LDA gives orthorhombic Fe2PtPd (space group Cmmm, #65) (at p = 6 GPa) a D(E) averaged from about 0.2 eV below to about 0.2 eV above EF of 0.655 states/eV per atom, a Fermi velocity averaged over the Fermi surface of 4.304 10⁵ m/s, a DOS spin polarization near EF of -39.86 % and a largest single-site spin moment (m_max) of 2.811 Bohr magnetons.
PBEsol predicts that Sn5C4Ge (space group Imm2) (remark: doubtful: the k-mesh, or the interpolation on it, may be too coarse) has a D(E) averaged from about 0.2 eV below to about 0.2 eV above EF of 0.088 states/eV per atom.